| crystal | symmetry | system | theory | remark | result |
|---|---|---|---|---|---|
| clean (110) face of GaP | - | reaction Te (adatom) + P (top layer) → Te (top layer) + P (adatom) (an adatom's exchange into the top layer), in-plane supercell area 1.25 nm² | transition-state theory on RPBE//r²SCAN+rVV10 | not checked against measurements; this method's largest rise lies between other states | log10 of k in 1/s for the activated step at a temperature of 400 °C 6.2; log10 of k in 1/s for the activated step at a temperature of 550 °C 7.5; log10 of k in 1/s for the activated step at a temperature of 700 °C 8.3 |
| monoclinic O₂Zr | P2₁/c | point defect Ni_Zr, spin-1 center in the -2 charge state, symmetry close to C1 | r²SCAN on HSE06 geometries | - | total nickel spin population 1.70 electrons; total oxygen spin population 0.27 electrons; total zirconium spin population 0.02 electrons |
| the aqueous cleavage of the Si-N bond of SiH(OH)2-NHSiH3 (a cluster model of silicon nitride) by HF2⁻ with NH4⁺ | - | 3 further explicit waters, etchant at 1 mol/L, its parts already together, associative path | PBE0-D3(BJ)/SMD//B3LYP-D4 | this method missed its lab check | free energy of the product complex with respect to the isolated reactants at 25 °C -26.2 kJ mol⁻¹ |
| beta-N₄Si₃ | - | nearest-neighbor C_Si–Ti_Si pair, minimum-energy configuration at every charge state | DD-r²SCAN | its two charges lie on unlike sites or axes; not checked against measurements | (0/+1) charge transition level above the VBM 1.36 eV; pressure coefficient of the (+1/0) transition level relative to the valence band maximum -41 meV/GPa; pressure coefficient of the energy separation from the (+1/0) level up to the CBM 55 meV/GPa |
| W | Im-3m | ordered alloy formed by replacing 1 out of every 16 W atoms with Re, W₁₅Re cell in Pm-3m, no net charge, uniaxial-stress tension in [100], other stress components zero | DFT-r2SCAN | - | [010] lateral strain at a longitudinal tensile strain of 13.6% -4.0 %; [010] lateral strain at a longitudinal tensile strain of 15% -4.5 %; [010] lateral strain at a longitudinal tensile strain of 17.5% -5.5 % |
| HfSiO4 | I41/amd | Al on Si's site next to a vacancy of O, charge 0, spin 1/2, about Cs symmetry, nucleus: O with 1 Al at 1.72 Å and 2 Hf at 2.04 to 2.20 Å, 1.72 Å from the atom with the most spin, mean of 2 alike | PBEsol on HSE06 geometries | - | isotropic ¹⁷O hyperfine constant A_iso -13.0 MHz; ¹⁷O anisotropic HFCC A_aniso (A∥ = A_iso + 2A_aniso) -3.67 MHz; ¹⁷O quadrupole coupling constant 1.44 MHz; Voronoi spin population of the atom 0.023 electrons |
| gas-phase reaction TiH₂F₂ + H₂ → TiH₃F + HF | - | - | CCSD(T)//ωB97X-D3(BJ) | the same calculation in ωB97M-V missed its lab check on transition metals' reaction enthalpies | ΔH_rxn at 298 K 222.0 kJ mol⁻¹ |
| an O vacancy near the interface of SiO2 on Si(110) | - | 2.6 Å into the amorphous SiO2 from interface 2, at a site bonded to 2 Si | HISS | one site in one model; one charge is only metastable; its rebonding leaves an atom further out short of a bond; the same calculation in HSE06 missed its lab check | thermodynamic charge-state transition energy (+2/0) from the top of the silicon valence band -0.27 eV |
| amorphous In-Ga oxide (In:Ga = 3:1) | - | O atom (bonded to 3 In; to 4 In without the defect; 2.77 Å from the defect) at an O vacancy holding one H (charge +1; as H on metal; the missing O was bonded to 4 In; nearest metals In at 1.9 Å, In at 2.3 Å, In at 2.6 Å, In at 2.8 Å and In at 3.3 Å) | HSE06 on r²SCAN geometries | such values missed their lab check; a learned potential made the glass | C_Q(¹⁷O) 4.59 MHz |
| N₅Ta₄ | I4/m | point defect Hᵢ, energetically preferred site, H with 1 neighboring N | DFT-r2SCAN | - | net Bader charge of hydrogen 0.48 e; V_Bader(H) 2.2 Å^3 |
| clean Si₀.₅Ge₀.₅(100)-p(2×2) surface with buckled dimers | - | one impact of a neutral 35 eV Ar atom, incident along the surface normal, impact point 0.1 Å from the centre of the widest gap among the topmost atoms, path 0.51 Å from Ge at 2.9 Å below the top and 1.52 Å from Ge at 4.3 Å below the top, substrate at 0 K, depths relative to the highest host atom, positive downward | r²SCAN molecular dynamics | one trajectory, not a mean | potential energy change at 196.3 fs 17.30 eV; potential energy change at 448.3 fs 10.74 eV |
| Na_1 on Cu(110) | - | - | transition-state theory on RPBE with r²SCAN+rVV10's prefactor | the same calculation in r2SCAN+rVV10 missed its lab check on barriers; only a scale, as the barrier is under 3 kT | single-path hopping rate in the most favourable direction at 25 °C 1.9e+11 s⁻¹; single-path hopping rate in the most favourable direction at 100 °C 2.9e+11 s⁻¹; single-path hopping rate in the most favourable direction at 250 °C 4.7e+11 s⁻¹; single-path hopping rate in the most favourable direction at 400 °C 6.1e+11 s⁻¹ |
| V monomer on Fe(100) | - | - | transition-state theory on r²SCAN+rVV10 with RPBE's prefactor | this method missed its lab check on barriers; functionals disagree on its spin | single-path hopping rate in the most favourable direction at 25 °C 12000 s⁻¹; single-path hopping rate in the most favourable direction at 100 °C 590000 s⁻¹; single-path hopping rate in the most favourable direction at 250 °C 4.8e+07 s⁻¹; single-path hopping rate in the most favourable direction at 400 °C 5.6e+08 s⁻¹ |
| amorphous In-Ga-Zn-O (In:Ga:Zn = 3:2:1) | - | Zn atom (bonded to 4 O; 3.19 Å from the defect) at interstitial H (charge -1; as H on metal; nearest metals In at 1.8 Å, In at 1.9 Å, Ga at 2.9 Å, Ga at 3.0 Å and Ga at 3.1 Å) | DFT-r2SCAN | such values missed their lab check; a learned potential made the glass; usually not the lowest form at this charge; includes a lasting rearrangement of the glass; the sign means little, as η is near 1 | ⁶⁷Zn quadrupole coupling C_Q (eQV_zz/h) 18.5 MHz; electric field gradient asymmetry parameter 0.93 |
| monolayer PbGeSSe adopting the SnS structure, with Ge and S located above Pb and Se | - | in a form that is relaxed from a start with the two planes slid opposite ways, and the metals close together between the chalcogens, on the polar form's lattice | DFT (LDA) | not checked against measurements | energy relative to the polar phase 205.97 meV per 4-atom cell |
| aqueous-phase Si–N bond scission by F⁻/NH₄⁺ in the SiN_x model cluster Si(NH₂)(OH)₂-NHSiH₃ | - | associative mechanism, not the lowest pathway located, 3 additional explicit waters, preformed etchant complex at 1 mol/L | r²SCAN-D4/SMD//B3LYP-D4 | this method missed its lab check; ωB97M-V's Si-N barriers are far below those from measured etch rates | ΔG‡ at 25 °C (maximum rise in G from the reactants or any prior minimum) 61.1 kJ mol⁻¹ |
| amorphous Ga-Zn oxide (Ga:Zn = 5:1) | - | O atom (bonded to 2 Ga; 2.61 Å from the defect) at interstitial H (charge -1; as H on metal; nearest metals Ga at 1.6 Å, Ga at 1.7 Å, Ga at 2.8 Å, Ga at 3.0 Å and Ga at 3.1 Å) | LAK on r²SCAN geometries | such values missed their lab check; a learned potential made the glass; usually not the lowest form at this charge | C_Q(¹⁷O) 4.55 MHz |
| Ga₂O₃ in the amorphous phase | - | Ga atom (bonded to 5 O; 2.70 Å from the defect) at interstitial H (charge +1; as a hydroxyl; nearest metals Ga at 2.4 Å, Ga at 2.4 Å, Ga at 2.5 Å, Ga at 2.5 Å and Ga at 2.6 Å) | DFT-r2SCAN | such values missed their lab check; a learned potential made the glass | nuclear quadrupole coupling constant C_Q of ⁷¹Ga -6.8 MHz; electric field gradient asymmetry parameter 0.89 |
| InP | - | point defect Bi_In, total spin moment of 0 μB in the +2 charge state and 1 μB in the +1 charge state | HISS | such values missed their lab check | classical (Franck-Condon) emission energy for radiative electron capture at charge +2 1.02 eV; vertical optical transition energy for electron ionization at q = +1 1.49 eV; classical (Franck-Condon) emission energy for radiative hole capture at charge +1 0.24 eV; vertical optical transition energy for hole ionization at q = +2 0.71 eV |
| reaction Ni(CH₂CHCH₂)₂* + O* → Ni(CH₂CHCH₂)* + CH₂CHCH₂O* on the Ni(111) surface | - | - | optB88-vdW//rev-vdW-DF2 | this method puts whole depositions too far uphill | Δ_rE for separately adsorbed species 0.39 eV |
| bare Ge(111), with adatoms and rest atoms (2×2) | - | etch step CH3Cl(g) → CH3 (on 1 Ge) + Cl (on 1 Ge) (CH3Cl breaking its C-Cl bond), A_cell = 1.66 nm² | transition-state theory on HSE06-D3(BJ)//r²SCAN+rVV10 | not checked against measurements | log base 10 of the number of barrier crossings per second per open site from the gas at 25 °C and 1 Torr -5.3; log base 10 of the number of barrier crossings per second per open site from the gas at 250 °C and 1 Torr -2.1; log base 10 of the number of barrier crossings per second per open site from the gas at 600 °C and 1 Torr -0.1; log₁₀[k(25 °C)/s⁻¹] for reaction from the adsorbed complex -2.2; log₁₀[k(250 °C)/s⁻¹] for reaction from the adsorbed complex 3.7; log₁₀[k(600 °C)/s⁻¹] for reaction from the adsorbed complex 6.8 |
| OZn | - | point defect Cu_Zn, total spin moment of 2 μB in the +1 charge state and 1 μB in the 0 charge state | DFT-r2SCAN | such energies were too low in their lab check | classical (Franck-Condon) emission energy for radiative electron capture at charge +1 0.79 eV; vertical optical transition energy for hole ionization at q = +1 0.47 eV |
| HfO₄Zr | Pc | nearest-neighbor La_Hf–Sc_Hf pair, polar orthorhombic phase, Hf and Zr in alternate (001) planes, charge -1, spin 1/2, about C1 symmetry, nucleus: Zr with 7 O at 2.03 to 2.30 Å, 3.96 Å from the atom with the most spin | DFT-HSE06 | this charge is never the stable one; the isotropic part is numerically unsure by about 3 MHz; the isotropic part lacks core polarization | ⁹¹Zr isotropic hyperfine coupling constant -19.3 MHz |
| bare α-Al₂O₃(0001) slab | - | band of the antisymmetric Al-O stretch of O bonded to three Al and Hf (mixed with the symmetric Hf-O stretch of O bonded to three Al and Hf; Al-O stretch of O bonded to three Al and Hf; the higher in wavenumber of 2 such; one mode per cell) at the reacting site before the step HfCl3* → HfCl2* + Cl* (earlier: HfCl4 dissociates at its bond to Cl), 1.4 nm² per periodic cell | rev-vdW-DF2 | other bonds also changed, which the equation doesn't show | mean bond distance of the stretching bonds 1.815 Å |